NiAg2Cu4 in I4mm, (1 0 0)-oriented surface, 6.9 Å film by MACE-MPA-0 (machine-learned potential) (remark: doubtful: the cells may differ in a second way, such as a distortion that only some of them made, so their differences needn't come from the stated change) → surface energy γ 1.28 J/m^2
Ti4AlSiC2 in P-6m2, Ta_Ti (site 1 of 2), 1 in 16 by r2SCAN+D3(BJ) → energy of substitution 0.32 eV
Pd6CuZn2 in Fmmm by GAM → DOS near EF (about ±0.4 eV) 0.556 states/eV per atom
CrSnO2 in R-3m by r²SCAN → DOS near EF (about ±0.4 eV) 0.116 states/eV per atom, spin polarization ratio near the Fermi energy -0.28 %, max. atomic spin moment ms 2.630 μB